Computed values

r2SCAN+rVV10 predicts that one Sn atom on free-standing monolayer GaSe with one Se vacancy in the upper face (at its deepest site) has a Hirshfeld moment of Sn of 0.00 μB and a net spin moment of 0 μB. r2SCAN+rVV10 predicts that free-standing monolayer 1H-MoS2 with a 21.8°, S-S-bonded 5-7 tilt boundary and one adsorbed Sn atom (where it lands) (remark: the spin state depends on the k-mesh) has a Hirshfeld moment of Sn of 0.00 μB and a net spin moment of 2 μB.